DFT results

| compound | symmetry | system | theory | result |
|---|---|---|---|---|
| orthorhombic Ga4P2AsSb | #38 | uniaxial [100] strain of +1.5% | SevenNet-0 (machine-learned potential) | energy relative to the unstrained cell 1.144 meV/atom; uniaxial stress, positive in tension 1.043 GPa |
| tetragonal RuNi6Al | #123 | - | r2SCAN+rVV10 | density of states within about 0.2 eV of the Fermi level 0.689 states/eV per atom; spin polarisation near the Fermi level -44.28 %; largest spin moment on one atom 1.772 μB |